First-principles data

- orthorhombic InSc2Mg (Cmcm), Pb_In, on 1 of 12 sublattice sites: optB88-vdW (remark: doubtful: it includes the strain energy of another functional's geometry) substitution energy 0.1 eV
- hexagonal Cu2Ca2AsSb (P-6m2), Va_As^0, 24-atom simulation cell, with respect to the elemental phases: HSE (remark: doubtful: it includes the strain energy of another functional's geometry) formation energy E_f 4.0 eV
- tetragonal Pd4Sr2PSb3 (P-4m2), Bi_Sb (4-fold site), on 1 of 12 sublattice sites: HSE near-Fermi-level density of states (DOS, window half-width ≈ 0.4 eV) 0.395 states/eV per atom
- AlB2AsPSb (Cm): r²SCAN atomic volume 18 Å^3/atom
- tetragonal Pt6CrV (P4/mmm): SevenNet-l3i5 (machine-learned potential) atomic volume 15 Å^3/atom
- monoclinic Sn4Au2Pd (C2/m), (010) facet, film thickness 10.4 Å: HSE work function Φ 4.5 eV
- trigonal manganese antimonate (P-31m), (11-20) facet, film thickness 5.2 Å: HSE (remark: doubtful: the cell's symmetry or starting geometry may have kept it from a lower structure) magnetic moment 0.3 μB per atom
- CoCu2Al8 (C2/m): GGA-PBEsol lowest zone-centre optic mode frequency (negative when imaginary) 95.33 cm^-1
- C15 TiCo2 (Fd-3m), Rh substituting for Ti, 1 in 8: r²SCAN (remark: doubtful: the average over energy may be far from the value at the Fermi level itself, and can even change the other way) near-Fermi-level density of states (DOS, window half-width ≈ 0.4 eV) 1.325 states/eV per atom
- TiW6 (R-3), (11-20) surface, 5.9 Å film: optB88-vdW near-Fermi-level density of states (DOS, window half-width ≈ 0.2 eV) 1.156 states/eV per atom
- tetragonal IrTaCa (P4/nmm): HSE calculated energy band gap 0.0 eV
- orthorhombic FeNa2Br4 (Cmmm), Cl_Br (5-fold site), 25% Cl doping: optB86b-vdW+U cell spin magnetic moment 4 μ_B, maximum local spin moment 3.751 μ_B
- tetragonal PdLa2N2 (I4/mmm): N12 calculated energy band gap 0.3 eV
- orthorhombic InScYN3 (Pmmn): SCAN+rVV10 (remark: doubtful) harmonic mean of the directional hole effective masses 0.577 mₑ
- hexagonal Al5BN6 (P-62m): evGW0@r2SCAN calculated energy band gap 4.1 eV
- tetragonal Al5Ni4Ru (P4/mmm), (110) facet, film thickness 8.3 Å: GGA-PBEsol near-Fermi-level density of states (DOS, window half-width ≈ 0.2 eV) 0.579 states/eV per atom
- Ta5Mo4 (P-3m1): r²SCAN unit cell dimension a 4.564 angstrom, lattice constant c 8.376 angstrom
- hexagonal SrKSb (P63/mmc): GGA-PBEsol lowest zone-centre optic mode frequency (negative when imaginary) 70.16 cm^-1
- tetragonal chromium oxide trifluoride (P41), Va_O^0, 40-atom simulation cell, with respect to the elemental phases: r²SCAN formation energy E_f 0.9 eV
- tetragonal Mg4Ca3Sr (P4/mmm): LAK near-Fermi-level density of states (DOS, window half-width ≈ 0.4 eV) 0.770 states/eV per atom
- cubic CuRuYLa (F-43m), (110) facet, film thickness 4.9 Å: GGA-PBEsol calculated energy band gap 0.0 eV
- hexagonal AuAgCs2Te2 (P-6m2), (11-20) facet, film thickness 7.1 Å: r²SCAN valence band maximum below the vacuum level 4.3 eV
- orthorhombic AlCu5Ag6 (Amm2), O_i^0, 36-site supercell: BEEF-vdW near-Fermi-level density of states (DOS, window half-width ≈ 0.4 eV) 0.280 states/eV per atom
- NaZnSO4F (C2/c), Cl substituting for O (site 2 of 2), 1 in 16: r²SCAN cell spin magnetic moment 1 μ_B, maximum local spin moment 0.208 μ_B
- Zr4RhGe (I422), Y substituting for Zr, 1 in 16: GGA-PBEsol near-Fermi-level density of states (DOS, window half-width ≈ 0.4 eV) 0.986 states/eV per atom
- hexagonal MoW2N3 (P-6m2), (11-20) facet, film thickness 5.7 Å: r2SCAN+rVV10 near-Fermi-level density of states (DOS, window half-width ≈ 0.2 eV) 0.302 states/eV per atom
- rhombohedral Mn2MgF6 (R-3), (0001) facet, film thickness 20.3 Å: r2SCAN+rVV10 (remark: doubtful: the cell's symmetry or starting geometry may have kept it from a lower structure) surface energy σ 0.5 J/m^2
- rhombohedral Ta2Nb3V2C7 (R3m), N_C (site 5 of 7), 14.3% N doping: r2SCAN+SOC near-Fermi-level density of states (DOS, window half-width ≈ 0.4 eV) 0.444 states/eV per atom
- brownmillerite Sr2In2O5 (Ima2), P substituting for O (site 1 of 3), 1 in 20: Hartree-Fock (remark: doubtful) calculated maximum gap around the Fermi energy 8.974 eV
- rhombohedral scandium(III) telluride (R-3c), (0001) facet, film thickness 6.6 Å: r²SCAN CBM depth below vacuum 4.0 eV
- tetragonal MoZr2Ge2 (P4/mbm), (100) facet, film thickness 6.8 Å: r²SCAN surface energy σ 2.4 J/m^2
- Nb2Ti3C5 (R-3m), neutral Ti vacancy (site 1 of 2), 40-atom cell: HSE12s (remark: doubtful: the cell's symmetry or starting geometry may have kept it from a lower structure) near-Fermi-level density of states (DOS, window half-width ≈ 0.4 eV) 0.204 states/eV per atom